Computed values

formula; case; method; remark; min. O-La bond distance [angstrom]; largest bonded O–La distance [angstrom]; O–Si(ads) bond length [angstrom]
hydroxylated (0001) surface of hexagonal La2O3 with 10.0 OH groups per nm²; "surface O atom (bonded to 3 La, and to Si of the adsorbate; 0.1 Å below the adsorbate-free surface's top heavy atom) beside the adsorbed product of the step O-H* + SiMe3(NMe2) → O-SiMe3* + HNMe2, coverage 0.83 × 10¹⁴ cm⁻²"; r2SCAN+rVV10; "one of several forms of this termination; the surface is metastable, as it has a lower form; the product may have lower forms"; 2.49; 2.97; 1.62